compound & system & functional & remark & result \\
\hline
free-standing (111) slab of polar orthorhombic (Pca21) Hf0.5Zr0.5O2 with 8 cation layers & polar axis along c, alternating Hf and Zr planes, 4 H2O adsorbed on each surface and 1 H⁺ transferred from the positive to the negative surface per 45 Å² cell & r2SCAN+rVV10 & the same calculation in HSE06 missed its lab check; some molecules are loosely bound and turn easily; sensitive to the arrangement of H; the k-mesh can miss a band edge & ionization energy from the bulk VBM at the positive polar surface 6.37 eV; ionization energy (IE) from the bulk VBM at the face with negative polarization charge 5.11 eV \\
a free-standing (111) film of 3 cation layers cut from polar orthorhombic (Pca21) ZrO2 & polar axis c, 1×2 cell, with 1 × (O²⁻ added on the positive face and O²⁻ taken off on the negative face) per 92 Å² cell & r2SCAN+rVV10 & not checked against measurements; the k-mesh can miss a band edge & ionization energy at the positive polar face 6.95 eV; ionization potential (IP) of the negative polar face 6.83 eV; electron affinity of the positive polar surface 2.83 eV; E_vac − E_CBM at the negative polar face 2.71 eV; calculated bandgap (counting any surface states) 4.12 eV \\
a free-standing (100) film of 8 cation layers cut from tetragonal (P42/nmc) HfO2 & indexed on a 3.6 × 3.6 × 5.2 Å cell, with 1 HF taken up on each face per 37 Å² cell & r2SCAN+rVV10 & not checked against measurements; it may have no barrier to the lower form; sensitive to the arrangement of H; only metastable; the k-mesh can miss a band edge & mean IE of the two faces 7.54 eV; EA (average of both surfaces) 2.65 eV; calculated bandgap (counting any surface states) 4.90 eV \\